Simulation summary

PBEsol on rescaled r²SCAN geometries gives a freestanding [100]-oriented nanowire, 0.8 nm in diameter, of MoSi2 (moly disilicide) (space group I4/mmm) (12-atom Mo4Si8 repeat unit) (remark: not checked against measurements) a formation energy per atom relative to the parent bulk crystal at 0 K of 1.184 eV per atom and an excess energy normalized by the nominal surface area at 0 K of 2.85 J/m2.

ωB97X-D3(BJ) predicts that gaseous Ti(iPr)Cl3⁺ (doublet, cation of: trichloro(isopropyl)titanium) has a Ti partial atomic charge (Hirshfeld) of 0.50 e, a Hirshfeld charge q(iPr) of 0.55 e, a partial charge per Cl atom (Hirshfeld) of -0.01 e, an unpaired spin population on titanium from Hirshfeld analysis of 0.30, a Hirshfeld spin population on the isopropyl ligand of 0.71 and a Hirshfeld atomic spin population of each Cl of -0.01.